Calculated properties

Compound & System & Theory & Remark & Result \\
\hline
low-density amorphous InGaZnO$_4$ (5.53 g/cm³) & O atom (bonded to 2 In, 1 Ga and 1 Zn; 3.95 Å from the defect) at an O vacancy (charge 0; the missing O was bonded to 1 In, 1 Ga and 2 Zn; nearest metals In at 1.9 Å, Zn at 2.0 Å, Zn at 2.2 Å, Ga at 2.3 Å and Zn at 3.6 Å) & HSE06 on r2SCAN geometries & such values missed their lab check; a learned potential made the glass & oxygen-17 quadrupolar coupling C_Q 3.53 MHz \\
a-InGaZnO (In:Ga:Zn = 1:1:2) & O atom (bonded to 2 Ga and 1 Zn; 2.69 Å from the defect) at an O vacancy holding two H (charge +2; as one H on metal and a hydroxyl; the missing O was bonded to 2 In and 2 Zn; nearest metals Zn at 1.8 Å, In at 2.1 Å, In at 2.4 Å, Zn at 3.0 Å and Ga at 3.4 Å) & HSE06 on r2SCAN geometries & such values missed their lab check; a learned potential made the glass & oxygen-17 quadrupolar coupling C_Q 4.11 MHz \\
amorphous In-Zn oxide (In:Zn = 1:2) & O atom (bonded to 1 In and 3 Zn; 2.55 Å from the defect) at interstitial H (charge -1; as H on metal; nearest metals Zn at 1.7 Å, Zn at 1.7 Å, Zn at 1.8 Å, Zn at 2.8 Å and In at 3.2 Å) & r²SCAN & such values missed their lab check; a learned potential made the glass; it may ionize in a larger cell; usually not the lowest form at this charge & oxygen-17 quadrupolar coupling C_Q 1.34 MHz; quadrupole asymmetry parameter η 0.49 \\
non-crystalline Ga$_2$O$_3$ & O atom (bonded to 3 Ga; 4.00 Å from the defect) at interstitial H (charge -1; as H on metal; nearest metals Ga at 1.6 Å, Ga at 2.4 Å, Ga at 2.6 Å, Ga at 2.9 Å and Ga at 2.9 Å) & LAK on r2SCAN geometries & such values missed their lab check; a learned potential made the glass; the structure isn't a minimum in HSE06; usually not the lowest form at this charge & oxygen-17 quadrupolar coupling C_Q 5.84 MHz \\